DFT results

rock-salt CaSe, at 1 GPa
functional: MS2
average electron effective mass: 0.39 m₀

3C-SiC in #216
functional: GLLB-SC
average electron effective mass: 0.30 m₀
lab value: electron mass 0.31 m_e (zincblende)

beta-cristobalite-type GeO2 in #122
functional: rev-vdW-DF2
average electron effective mass: 0.48 m₀

ScInN2 in P4/mmm
functional: GGA-PBEsol
average electron effective mass: 0.12 m₀

CaBe2P2 in #164
functional: r²SCAN+D3(BJ)
average electron effective mass: 0.42 m₀

normal spinel MgAl2O4, -4.5% biaxial strain in the (001) plane
functional: GGA-PBEsol
average electron effective mass: 0.38 m₀

vacancy-ordered double perovskite Cs2SnCl6, -1% biaxial strain in the (001) plane
functional: GLLB-SC
average electron effective mass: 0.70 m₀

CdZn2S2Te in P3m1
functional: GGA-PBEsol
remark: doubtful: the gap is so narrow that the bands may be inverted
average electron effective mass: 0.09 m₀

Cs3NaI4 in Pm-3m
functional: DFT-LDA
average electron effective mass: 0.36 m₀

cubic BAs in F-43m, +1.5% biaxial strain in the (001) plane
functional: SCAN
average electron effective mass: 0.30 m₀

Li2CN2 in I4/mmm
functional: rSCAN
average electron effective mass: 0.73 m₀

TiSiC2 in #156
functional: r²SCAN
remark: doubtful
average electron effective mass: 0.30 m₀